First-principles data

A surface Al atom (bonded to 5 O; 1.5 Å below the adsorbate-free surface's top heavy atom) beside reacted SiMe2(NMe2)2 (split into C4H12NSi (on Al and O) and C2H6N (on Al)) on bare (0001) surface of α-Al$_{2}$O$_{3}$ (coverage 0.73 per nm²) was studied in r²SCAN ΔSCF on r²SCAN+rVV10 geometries (remark: its lab check passed, but had no case like this; other products may be lower), where its Al 2p3/2 chemical shift referenced to the substrate's own Al 2p3/2 line equals 0.19 eV, its initial-state contribution to the substrate-referenced aluminum 2p3/2 binding-energy shift equals 0.08 eV and its relaxation contribution to the Al 2p3/2 chemical shift with respect to the substrate peak equals 0.11 eV.